First-principles data

- Au14ZnIn intermetallic [P4/mmm, No. 123]: DFT (r2SCAN) interband part of Im ε(ω) at a photon energy of 3 eV 8.7, interband part of Im ε(ω) at a photon energy of 5 eV 4.4